First-principles data

When AlCuCl4 in P2/m (uniaxial [100] strain of +1.2%) is calculated with PBE+D3(BJ) (remark: doubtful), the hole mass (harmonic mean over directions) is 4.746 m_e.
We ran GGA-PBEsol on NbTiBaNaO6 in F-43m (remark: doubtful) and found that its hole mass (harmonic mean over directions) is 1.417 m_e.
We ran r²SCAN on W2ZnMgO8 in P2 (biaxially strained by +3% in the (001) plane, cell otherwise fixed) and found that its hole mass (harmonic mean over directions) is 2.634 m_e.
When PbSnSi2O8 in Imm2 is calculated with mBJ, the hole mass (harmonic mean over directions) is 1.815 m_e.
We ran LDA on ZnMg3S4 in P3m1 and found that its hole mass (harmonic mean over directions) is 0.583 m_e.
We ran revPBE on InScN2 in P-4m2 and found that its hole mass (harmonic mean over directions) is 1.166 m_e, its shear modulus (Hill average) is 43.64 GPa, its Young's modulus (Hill average) is 117.0 GPa, its elastic constant C11 is 204.8 GPa and its elastic constant C12 is 59.60 GPa.
When AlGa2ScN4 in P-42m is calculated with GGA-PBE, the hole mass (harmonic mean over directions) is 1.691 m_e.
We ran GLLB-SC on Zr2S3Se in P3m1 and found that its hole mass (harmonic mean over directions) is 0.385 m_e.
When Hf2SnPb3O9 in P4/mmm is calculated with GGA-PBEsol (remark: doubtful), the hole mass (harmonic mean over directions) is 1.657 m_e.
We ran GGA-PBEsol on Sn4Pt3PdTi4 in P-43m ([110]–[001] shear strain: +2.25%) and found that its hole mass (harmonic mean over directions) is 0.787 m_e, its energy relative to the unstrained cell is 2.096 meV/atom and its shear stress is 1.534 GPa.
We ran LDA on BSbO4 in I-4 (remark: doubtful) and found that its hole mass (harmonic mean over directions) is 3.370 m_e.
When Zn3CdTe4 in P3m1 (biaxially strained by +2.4% in the (0001) plane, cell otherwise fixed) is calculated with LDA, the hole mass (harmonic mean over directions) is 0.178 m_e.
We ran GGA-PBE on Al2ScBAs4 in P3m1 (remark: doubtful: the gap is so narrow that the bands may be inverted) and found that its hole mass (harmonic mean over directions) is 0.352 m_e.
We ran LDA on SiO2 in P1 (under biaxial strain of -1% in the (001) plane) (remark: doubtful) and found that its hole mass (harmonic mean over directions) is 4.848 m_e.
We ran GGA-PBEsol on AlGaInAs3 in Fdd2 and found that its hole mass (harmonic mean over directions) is 0.095 m_e and its energy relative to the Cm order is 3.121 meV/atom.
When InScO3 in R-3c is calculated with GGA-PBE, the hole mass (harmonic mean over directions) is 0.770 m_e.
When HfSn3O8 in Pmmm (at 1.5 GPa) is calculated with GGA-PBE (remark: doubtful), the hole mass (harmonic mean over directions) is 1.780 m_e.
When MgZn2O3 in P3m1 (at 16 GPa) is calculated with rev-vdW-DF2 (remark: doubtful), the hole mass (harmonic mean over directions) is 0.676 m_e.
We ran LDA on Mg2SnSiN4 in I-4 (+1.6% uniaxial strain along [001]) and found that its hole mass (harmonic mean over directions) is 1.121 m_e, its energy relative to the unstrained cell is 0.858 meV/atom and its uniaxial stress, positive in tension is 1.525 GPa.
When AlSc3N4 in Pm (uniaxial [100] strain of +2%) is calculated with GGA-PBE, the hole mass (harmonic mean over directions) is 0.454 m_e, the energy relative to the unstrained cell is 1.776 meV/atom and the uniaxial stress, positive in tension is 2.135 GPa.
When PbSrTl2I6 in C2/m (under biaxial strain of -1.5% in the (001) plane) is calculated with GGA-PBEsol, the hole mass (harmonic mean over directions) is 1.410 m_e, the energy relative to the unstrained cell is 1.422 meV/atom and the mean in-plane stress, positive in tension is -0.441 GPa.
We ran LDA on GaLa2BO6 in Fm-3m (remark: doubtful) and found that its hole mass (harmonic mean over directions) is 0.970 m_e.
When Zn3MgCa2O6 in R3 (under biaxial strain of -3% in the (0001) plane) is calculated with PBE+D3(BJ), the hole mass (harmonic mean over directions) is 1.862 m_e.
When TlNaO in P63mc (under biaxial strain of +1% in the (0001) plane) is calculated with r²SCAN, the hole mass (harmonic mean over directions) is 1.748 m_e, the energy relative to the unstrained cell is 1.056 meV/atom and the mean in-plane stress, positive in tension is 0.853 GPa.
We ran GGA-PBEsol on MoWO6 in P4/n (uniaxial [100] strain of +2%) and found that its hole mass (harmonic mean over directions) is 5.426 m_e, its energy relative to the unstrained cell is 1.699 meV/atom and its uniaxial stress, positive in tension is 2.390 GPa.
We ran RPBE on MgSeO in R3 (remark: doubtful) and found that its hole mass (harmonic mean over directions) is 1.142 m_e.
When CdPbS2 in R-3m is calculated with LDA, the hole mass (harmonic mean over directions) is 0.479 m_e.
When YLuO3 in P21/m is calculated with LDA, the hole mass (harmonic mean over directions) is 0.900 m_e.
When Cs3BrI2 in P4/mmm (biaxially strained by +1.5% in the (001) plane, cell otherwise fixed) is calculated with LAK, the hole mass (harmonic mean over directions) is 1.166 m_e.
When Mg2TiSn3O10 in Cm (+2.25% biaxial strain in the (001) plane) is calculated with LDA (remark: doubtful), the hole mass (harmonic mean over directions) is 2.518 m_e and the energy relative to the unstrained cell is 11.84 meV/atom.
We ran rVV10 on a freestanding sheet of PbSe (-0.5% in-plane uniaxial strain perpendicular to the shortest lattice vector) (remark: doubtful) and found that its hole mass (harmonic mean over directions) is 0.133 m_e.
We ran LDA on WSSe in P-3m1 (-1% uniaxial strain along [11-20]) and found that its hole mass (harmonic mean over directions) is 0.784 m_e.